First-principles data

Q: What does WC give for ZrHfCd2O6 [P4/mmm, tetragonal] (remark: doubtful)?
A: The DOS near EF (about ±0.2 eV) is 0.075 states/eV per atom.

Q: What does r²SCAN give for PdNi3 [P4/mmm] (-3.6% uniaxial strain along [110])?
A: The DOS near EF (about ±0.2 eV) is 1.346 states/eV per atom, the electron spin polarization in an energy window around EF is -75.88 % and the highest spin magnetic moment among all atomic sites is 0.883 Bohr magnetons.

Task: estimate the r²SCAN result for TiVSi2 [Cmmm, orthorhombic] (+1.5% uniaxial strain along [001]).
Answer: DOS near EF (about ±0.2 eV) 0.598 states/eV per atom, total energy per atom referenced to zero strain 2.010 meV/atom and σ (uniaxial, tension positive) 2.784 GPa

Q: What does GGA-PBE give for hcp metallic rhodium?
A: The DOS near EF (about ±0.2 eV) is 1.747 states/eV per atom.

Q: What does PBE+D3(BJ) give for 1T-vanadium disulfide [P-3m1, trigonal] (on the lattice of PtS2)?
A: The DOS near EF (about ±0.2 eV) is 0.947 states/eV per atom, the mean Fermi speed is 1.784 10⁵ m/s, the electron spin polarization in an energy window around EF is 85.14 % and the highest spin magnetic moment among all atomic sites is 1.189 Bohr magnetons.

Task: estimate the PW91 result for Ti2LaCsS6 [P-6m2, hexagonal] (at 4.5 GPa).
Answer: DOS near EF (about ±0.2 eV) 0.286 states/eV per atom

Q: What does r²SCAN give for Hf2NbMo2C5 [I4/mmm]?
A: The DOS near EF (about ±0.2 eV) is 0.375 states/eV per atom.

Task: estimate the GGA-PBE result for NbN [Fm-3m].
Answer: DOS near EF (about ±0.2 eV) 0.502 states/eV per atom